Q: What does r2SCAN meta-GGA give for IrAu3Zn4 in P4/mmm, #123?
A: The bulk resistivity times mean free path along the axis where the product is largest is 17.4 ×10⁻¹⁶ Ω m².

Q: What does r²SCAN shifted to the HSE06 gap give for GdAl22O34 in P-1, #2?
A: The refractive index (589 nm, 19° from c) is 1.67, the refractive index for 589 nm light polarised at an angle of 32° to the b-axis is 1.67 and the index of refraction at 589 nm along a principal axis tilted 30° from a is 1.75.